1. Zr3Zn2Al3 [Cmcm]: r²SCAN ε′(633 nm) 0.01, optical dielectric constant (imaginary part, 633 nm) 17
2. TiVPt6 [P4/mmm]: r²SCAN C11 364 GPa, C12 200 GPa, C13 196 GPa, C33 366 GPa, C44 141 GPa, C66 146 GPa
3. C9H6EuN3O7 [P-1]: r2SCAN+rVV10 m_e* (3° from [1−10]) 5.0 m_0
4. Mg4NiRh3 [R-3m]: r²SCAN density of states at the Fermi level 0.45 per eV per atom
5. Tl2Ca2O5 [Cmc2_1]: r²SCAN Tl 6s PDOS per atom integrated over occupied states 0.9, VBM-referenced center of mass of the occupied Tl 6s partial DOS -5.17 eV, Tl 6p PDOS per atom integrated over occupied states 0.8, VBM-referenced center of mass of the occupied Tl 6p partial DOS -2.79 eV, O 2p PDOS per atom integrated over occupied states 5.1, VBM-referenced center of mass of the occupied O 2p partial DOS -1.71 eV
6. Mg2In3CrS8 [R-3m]: r²SCAN In quadrupolar coupling magnitude 45.2 MHz, highest In NQR frequency 7.24 MHz, principal EFG component V_zz at the Cr site -0.36 ×10²¹ V/m², electric field gradient asymmetry η at the chromium nucleus 0.00, Cr quadrupolar coupling magnitude 1.31 MHz, highest Cr NQR frequency 0.655 MHz
7. Nb3Pt4Al2 [C2/m]: r²SCAN interband imaginary permittivity ε″ at 0.5 eV 47, interband imaginary permittivity ε″ at 0.75 eV 41, interband imaginary permittivity ε″ at 1 eV 40, interband imaginary permittivity ε″ at 1.25 eV 40, interband imaginary permittivity ε″ at 1.5 eV 42, interband imaginary permittivity ε″ at 2 eV 29
8. ScZrGa2 [Amm2]: r²SCAN C11 169 GPa, C12 88.3 GPa, C13 45.3 GPa, C22 153 GPa, C23 51.9 GPa, C33 229 GPa